{"formula": "InScSr(100)", "sg": "P4/nmm", "case": "4.9 Å thick layer", "xc": "HSE06 hybrid DFT", "EA [eV]": 2.35}
{"formula": "BeSrSbH(11-20)", "sg": "P3m1", "case": "8.4 Å thick layer", "xc": "HISS+SOC", "EA [eV]": 2.82}
{"formula": "Al2GaN3(100)", "sg": "I-4m2", "case": "4.7 Å thick layer", "xc": "HSE06 hybrid DFT", "EA [eV]": 3.30}
{"formula": "AsS2", "sg": "C2", "case": "sheet, 3 layers", "xc": "optB86b-vdW", "EA [eV]": 3.80}
{"formula": "IrAsTe", "case": "(010) film, about 12 Å thick, with Se for the outermost Te", "xc": "HSE06 hybrid DFT", "EA [eV]": 4.35}
{"formula": "ZnCaPH(11-20)", "sg": "R-3m", "case": "8.0 Å thick layer", "xc": "DFT-LDA", "EA [eV]": 2.76}
{"formula": "PdK2S2(010)", "sg": "Cmc21", "case": "5.7 Å thick layer", "xc": "r2SCAN meta-GGA", "EA [eV]": 1.63}
{"formula": "ThNI", "sg": "P4/nmm", "case": "sheet, 2 layers", "xc": "MS2", "EA [eV]": 3.18}
{"formula": "MnTiO3", "sg": "Pnma", "case": "(001) surface, 10.2 Å film", "xc": "SOGGA", "remark": "not the ground state", "EA [eV]": 3.74}
{"formula": "Ga2Te5", "sg": "C2/m", "case": "2D sheet, number of layers: 2", "xc": "HISS", "EA [eV]": 4.00}
{"formula": "PdTe5(100)", "sg": "P2/m", "case": "5.1 Å thick layer", "xc": "r2SCAN meta-GGA", "EA [eV]": 4.99}
{"formula": "ZnPbTe2", "sg": "R3m", "case": "2D sheet, number of layers: 3", "xc": "DFT-LDA", "remark": "doubtful", "EA [eV]": 4.71}